Simulation summary

Crystal  System  Method  Remark  Result
H adsorbed on clean NiAl(110), coverage 17.3 nm⁻²  lateral cell area of 0.92 nm²  r2SCAN+rVV10  from a provisional projection  mean H-Ni ICOHP (added H bonded to 1 Al and 1 Ni) -1.66 eV; mean H-Ni bond order ICOBI (added H bonded to 1 Al and 1 Ni) 0.23; mean H-Al ICOHP (added H bonded to 1 Al and 1 Ni) -2.98 eV; mean H-Al bond order ICOBI (added H bonded to 1 Al and 1 Ni) 0.38
H-adsorbed Ni(100) (θ = 16.7 H/nm², initially adsorbate-free surface)  lateral cell area of 0.96 nm²  r2SCAN+rVV10  from a provisional projection  bond-averaged H-Ni ICOHP for added H atoms with Ni coordination number 4 -1.24 eV; ICOBI_avg (H–Ni) for added H with 4 H–Ni bonds 0.16